Crystal & Case & Method & Remark & Ionization energy of occupied level 7, counted from the highest, degenerate levels grouped [eV] & Ionization energy of occupied level 8, counted from the highest, degenerate levels grouped [eV] & Ionization energy of occupied level 9, counted from the highest, degenerate levels grouped [eV] & Ionization energy of occupied level 10, counted from the highest, degenerate levels grouped [eV] & Ionization energy of occupied level 11, counted from the highest, degenerate levels grouped [eV] & Ionization energy of occupied level 12, counted from the highest, degenerate levels grouped [eV] \\
\hline
gaseous Mo(cod)(CO)3 & name: tricarbonyl(1,5-cyclooctadiene)molybdenum & G0W0@ωB97X-D3(BJ)//ωB97X-D3(BJ) & not checked against measurements & 13.3 & 13.5 & 13.8 & 14.2 & 14.3 & 14.7 \\
gaseous GeH2(NMe2) & name: (dimethylamido)dihydridogermanium & G0W0@ωB97X-D3(BJ)//ωB97X-D3(BJ) & not checked against measurements & 13.4 & 14.1 & 15.3 & 15.5 & 15.7 & 17.5 \\